At the HSE12 level, a (010)-oriented surface of diaspore-type HGaO2 (4.5 Å thin film) shows a calculated Eg (direct) of 5.287 eV. As measured, HGaO2 (α, orthorhombic, Pnma) has an optical gap of 5.27 eV (direct allowed, sol-gel film on quartz annealed at 300 C, UV-VIS absorption).